First-principles data

PBE predicts that antifluorite Rb2Se (Fm-3m) has a static ε_r of 6.
LDA predicts that a Ge_C center (site 1 of 2) in hexagonal graphite (C) (1 in 36) (remark: doubtful: it includes the strain energy of another functional's geometry) has an energy of substitution of 5.3 eV.